Formula  Symmetry  Method  Result
monoclinic Sc5Nb2O12  C2/m, monoclinic  r2SCAN  electronic density of states near the Fermi level (within about 0.4 eV) 0.062 states/eV per atom
Mg3Cu6AlGa2  C2/m  optPBE-vdW  electronic density of states near the Fermi level (within about 0.4 eV) 0.271 states/eV per atom; energy of mixing ΔE_mix (reference states: MgCu2Ga and MgCu2Al, both in space group P4/mmm) 3.716 meV atom⁻¹
trigonal MgYAl4  P-3m1, trigonal  SCAN  electronic density of states near the Fermi level (within about 0.4 eV) 0.446 states/eV per atom
tetragonal NbAg4  I4/m, tetragonal  r2SCAN+SOC  electronic density of states near the Fermi level (within about 0.4 eV) 0.770 states/eV per atom
monoclinic LaY3Ni4  Cm, monoclinic  r2SCAN  electronic density of states near the Fermi level (within about 0.4 eV) 0.740 states/eV per atom; highest zone-center phonon frequency of the computed cell 170.1 cm^-1; energy of mixing ΔE_mix (reference states: LaNi and YNi, both in space group Cmcm) 9.336 meV atom⁻¹
rhombohedral NbRu3  R-3m, rhombohedral  HSEsol  electronic density of states near the Fermi level (within about 0.4 eV) 0.853 states/eV per atom
tetragonal ZrTiMnPd  P4mm, tetragonal  AM05  electronic density of states near the Fermi level (within about 0.4 eV) 0.827 states/eV per atom
monoclinic Y4Zr2C5N  Cm, monoclinic  PBEsol  electronic density of states near the Fermi level (within about 0.4 eV) 0.519 states/eV per atom; VRH shear modulus G 102.7 GPa; polycrystalline Young's modulus (Hill) 255.4 GPa; highest zone-center phonon frequency of the computed cell 568.3 cm^-1; energy of mixing ΔE_mix (reference states: Y2ZrN3 and Y2ZrC3, both in space group P-3m1) 4.509 meV atom⁻¹; νH 0.244
orthorhombic Mg3GeO  Imma, orthorhombic  TPSS  electronic density of states near the Fermi level (within about 0.4 eV) 0.084 states/eV per atom
orthorhombic BaVN3  Cmcm, orthorhombic  LDA  electronic density of states near the Fermi level (within about 0.4 eV) 0.224 states/eV per atom
LaIrIn2  Cmcm  optB88-vdW  electronic density of states near the Fermi level (within about 0.4 eV) 0.552 states/eV per atom
Hf3Zr5S4  Cm  optB88-vdW  electronic density of states near the Fermi level (within about 0.4 eV) 0.431 states/eV per atom
monoclinic CoPt2Ni  C2/m, monoclinic  HSE06  electronic density of states near the Fermi level (within about 0.4 eV) 0.315 states/eV per atom; spin polarization ratio near the Fermi energy -31.58 %; largest local magnetic moment (spin contribution) 2.483 Bohr magnetons
tetragonal NbVF6  I4/mmm, tetragonal  PBEsol  electronic density of states near the Fermi level (within about 0.4 eV) 0.522 states/eV per atom; VRH shear modulus G 35.26 GPa; polycrystalline Young's modulus (Hill) 94.44 GPa; largest local magnetic moment (spin contribution) 1.983 Bohr magnetons; νH 0.339
trigonal BaRu2O6  P-31m, trigonal  MGGAC  electronic density of states near the Fermi level (within about 0.4 eV) 0.577 states/eV per atom
cubic HfV3C4  Pm-3m, cubic  LDA  electronic density of states near the Fermi level (within about 0.4 eV) 0.510 states/eV per atom; VRH shear modulus G 218.1 GPa; polycrystalline Young's modulus (Hill) 529.2 GPa; highest zone-center phonon frequency of the computed cell 822.9 cm^-1; energy of mixing ΔE_mix (reference states: HfC and VC, both in space group Fm-3m) 153.4 meV atom⁻¹; νH 0.214